Calculated properties

According to r²SCAN+rVV10, C15H18O4S (P-1) has a convex hull distance ΔE_hull of 178 meV per atom, a crystal binding energy relative to isolated atoms of 4.77 eV per atom and a calculated density of 1.44 g/cm3. At the r2SCAN level, Sr2CaRh4Sb3 (P-4m2) shows an average partial charge on strontium by Bader partitioning of 1.40 e, an average partial charge on calcium by Bader partitioning of 1.25 e, an average partial charge on rhodium by Bader partitioning of -0.86 e and an average partial charge on antimony by Bader partitioning of -0.20 e. According to r2SCAN, Sr2BiScO6 (P21/c) has an energy separation between the two highest valence bands of 0.00 eV. At the r²SCAN+rVV10 level, K3Ga2As2 (Immm) shows an As quadrupolar coupling constant C_Q (absolute value) of 67.6 MHz and a highest As NQR frequency of 34.3 MHz. According to r²SCAN+rVV10, CoTe2I (P-1) has a cell volume per atom of 26 A^3/atom. At the r²SCAN shifted to the HSE06 gap + spin-orbit coupling level, Bi2CuTaO6 (P21/c) shows a calculated absorption edge offset above E_g of 0.21 eV, an energy at which direct absorption first reaches 10 per micrometre of 2.98 eV, an absorption coefficient at 589 nm from direct transitions of 0.00 per μm and a limiting efficiency of a 0.5-micrometre-thick solar cell based on the direct absorption spectrum of 12.1 %. According to r²SCAN+rVV10, Tl4Y3ScS8 (R-3m) has a convex hull distance ΔE_hull of 9 meV per atom, a crystal binding energy relative to isolated atoms of 4.90 eV per atom, a calculated density of 5.74 g/cm3 and an energy of formation including the spin-orbit interaction of -1.656 eV per atom. At the r2SCAN level, Ta5Nb7 (Cmmm) shows a rigidity modulus of 42.1 GPa, an E-modulus of 117 GPa, a negative ratio of transverse to axial strain of 0.40, a calculated density of 11.9 g/cm3, a bulk modulus B of 187 GPa and a Ranganathan–Ostoja-Starzewski anisotropy index of 0.41. According to r2SCAN, Ca5Pa3N8 (R-3m) has a magnetization M of 0.0 μB/atom. According to r2SCAN, TiTaCrCo (F-43m) has an interband ε_2 at 3 eV of 23 and an interband ε_2 at 5 eV of 15. At the r²SCAN+rVV10 level, TiSe2 (P63mc) shows a g(E_F) of 0.20 per eV per atom. According to r2SCAN, Ba2VS3F2 (Pnma) has a V magnetic moment of 0.96 μ_B. According to r2SCAN, La2Rh3GaGe4 (P-4m2) has a real part of the dielectric constant at a wavelength of 633 nm of -2.3 and an imaginary dielectric function ε_2(633 nm) of 13. At the r2SCAN level, Ti5VMn4 (P4/mmm) shows an average partial charge on titanium by Bader partitioning of 0.99 e, an average partial charge on vanadium by Bader partitioning of -0.60 e and an average partial charge on manganese by Bader partitioning of -1.08 e. According to r²SCAN+U, SrLaTi2O6 (I-42m) has an EFG V_zz (Sr) of -4.37 ×10²¹ V/m², a Sr quadrupolar asymmetry parameter η_Q of 0.00, a Sr quadrupolar coupling constant C_Q (absolute value) of 32.2 MHz, a highest Sr NQR frequency of 5.37 MHz, an EFG V_zz (La) of -11.4 ×10²¹ V/m² and a La quadrupolar asymmetry parameter η_Q of 0.00. According to r2SCAN, LaCu2As2O4Te2 (C2/m) has a spectral extent of optical hyperbolicity of 0.74 eV and a ⟨ε_2^inter⟩ (800–2500 nm) of 3.5. According to r2SCAN, YPtAu2 (I4/mmm) has an average atomic basin volume of yttrium from Bader analysis of 13.1 Å^3, an average atomic basin volume of platinum from Bader analysis of 21.4 Å^3 and an average atomic basin volume of gold from Bader analysis of 20.3 Å^3. According to r2SCAN, Dy11In6Si4 (I4/mmm) has a g(E_F) of 0.45 per eV per atom. At the r2SCAN level, NiCu9Au2 (P-1) shows a smallest copper–copper separation d_min of 2.46 Å, a first-neighbor distance r(Ni–Cu) of 2.53 Å and a first-neighbor distance r(Cu–Au) of 2.56 Å. At the r2SCAN level, Y4Mg3Rh (P4/mmm) shows a N_4d(E_F) of Y in states/(eV·Y atom) of 1.06 and a N_4d(E_F) of Rh in states/(eV·Rh atom) of 0.40. According to r2SCAN, LaYCo2Ga2 (P-3m1) has a number of electrons in occupied 5d states per La atom of 2.2, an occupied La 5d band centre relative to E_F of -1.96 eV, a number of electrons in occupied 4f states per La atom of 0.2, an occupied La 4f band centre relative to E_F of -1.27 eV, a number of electrons in occupied 4d states per Y atom of 2.1 and an occupied Y 4d band centre relative to E_F of -2.29 eV. At the r2SCAN level, Na3PO3Se (R3c) shows a ΔH_f of -2.0 eV per atom. At the r2SCAN level, YIrZn11 (C2/m) shows an absorption cross section per unit volume of a small sphere in water from 400 to 700 nm of 15 μm²/μm³ and an absorption cross section per unit volume of a small sphere in water from 700 to 1350 nm of 3.7 μm²/μm³. According to r2SCAN, Sc6Ni16Si7 (Fm-3m) has a bulk modulus B of 175 GPa.